First-principles data

formula & symmetry & case & functional & remark & result \\
\hline
monoclinic Fe$_2$Mn$_7$O$_6$ & C2/m, monoclinic & - & HSE & doubtful: the run may have ended in a false, metastable or unconverged electronic or spin state & volume 12 Å³/atom \\
CsVCl3 & P63/mmc & +1.5% biaxial strain in the (0001) plane & vdW-DF2 & doubtful: the run may have ended in a false, metastable or unconverged electronic or spin state & magnetic moment 0.5 μB/atom \\